{"formula": "threefold-coordinated F next to Mg in HfO2 at Δμ(O) = −3 eV", "xc": "VASP (PBEsol, Makov-Payne)", "remark": "Fermi level 2 eV below the conduction edge", "defect formation energy [eV]": 0.155}